Simulation summary

Crystal  Case  Method  Remark  Energy change per molecule on reaction of the gas with the uncoated surface (negative if energy is released) [eV]  Areal reaction energy ΔE/A (uncoated surface and gas as reference, ΔE < 0 favorable) [eV/nm²]
4H-SiC(0001), with one OH on each top Si atom  ordered monolayer of the aminosilane C15H35NSi (O-H* + R-SiMe2(NMe2) → O-SiMe2R* + HNMe2, R = undecyl), 2.04 molecules per nm², 1 per cell  rev-vdW-DF2  not checked against measurements; on the hexagonally stacked one of this polytype's two terraces  -0.99  -2.0